When a Zn atom (bonded to 5 O; 3.25 Å from the defect) at an O vacancy (charge 0; the missing O was bonded to 2 In, 1 Ga and 1 Zn; nearest metals In at 1.9 Å, Zn at 2.0 Å, Ga at 2.0 Å, In at 2.1 Å and Zn at 3.3 Å) in am-InGaZnO4 is calculated with HSE06 on r2SCAN geometries (remark: such values missed their lab check; a learned potential made the glass), the zinc-67 quadrupolar coupling C_Q is 17.7 MHz.